Simulation summary

## PdNi5P2 (space group Immm)
DFT (r2SCAN) results
mean Bader basin volume (Ni): 10.4 Å³
mean Bader basin volume (Pd): 16.2 Å³
mean Bader basin volume (P): 12.4 Å³

## ZnGa2S4 (space group I-42m)
DFT (r2SCAN) results
mean Bader basin volume (Zn): 13.1 Å³
mean Bader basin volume (Ga): 12.5 Å³
mean Bader basin volume (S): 26.9 Å³

## LiAsF6·H2O (space group Imma)
DFT (r2SCAN) results
mean Bader basin volume (Li): 3.0 Å³
mean Bader basin volume (H): 2.2 Å³
mean Bader basin volume (As): 5.0 Å³
mean Bader basin volume (O): 16.7 Å³
mean Bader basin volume (F): 14.3 Å³

## MgCaSe2 (space group R-3m)
DFT (r2SCAN) results
mean Bader basin volume (Ca): 13.5 Å³
mean Bader basin volume (Mg): 6.3 Å³
mean Bader basin volume (Se): 36.5 Å³

## Zn2CeCsBr8 (space group R-3)
r²SCAN+U results
mean Bader basin volume (Cs): 42.1 Å³
mean Bader basin volume (Ce): 21.3 Å³
mean Bader basin volume (Zn): 13.9 Å³
mean Bader basin volume (Br): 40.3 Å³

## Sn2BiAgSe4 (space group P2/m)
r²SCAN+rVV10 results
mean Bader basin volume (Ag): 20.1 Å³
mean Bader basin volume (Bi): 24.3 Å³
mean Bader basin volume (Sn): 22.9 Å³
mean Bader basin volume (Se): 28.6 Å³

## SnCoV6 (space group Pm-3)
DFT (r2SCAN) results
mean Bader basin volume (V): 12.1 Å³
mean Bader basin volume (Co): 16.5 Å³
mean Bader basin volume (Sn): 21.1 Å³

## RuCo2Zr8 (space group C2/m)
DFT (r2SCAN) results
mean Bader basin volume (Zr): 17.8 Å³
mean Bader basin volume (Co): 22.2 Å³
mean Bader basin volume (Ru): 29.7 Å³